tetragonal strontium hafnium oxide (I4/mcm, no. 140) by r2SCAN → electron DOS effective mass 1.4 m0, effective density of states for electrons at room temperature 4e+19 cm^-3, energy distance from the lowest conduction band to the next 0.00 eV, hole effective mass m_h* 2.4 m0, hole density-of-states effective mass 8.9 m0, effective density of states in the valence band at room temperature 6.6e+20 cm^-3
RbCuThS3 (Cmcm, no. 63) by r2SCAN+rVV10 → electron DOS effective mass 1.1 m0, effective density of states for electrons at room temperature 2.9e+19 cm^-3, energy distance from the lowest conduction band to the next 0.21 eV, hole effective mass m_h* 2.1 m0, hole density-of-states effective mass 3.9 m0, effective density of states in the valence band at room temperature 2e+20 cm^-3